Calculated properties

InI3 on clean Cu(111), intact molecule, surface coverage 1.14 nm^-2 by rev-vdW-DF2 (remark: partly dissociated, with a bond stretched by over 18%; at best metastable, as a reacted form is lower in r2SCAN+rVV10) -> shortest bond from adsorbate I to surface Cu 2.75 angstrom